compound  symmetry  case  method  phonon-limited resistivity at 300 K [μΩ cm]
La$_{2}$SbSe  R$\bar{3}$m  using the La$_{2}$AsSe cell parameters  PBEsol  23.4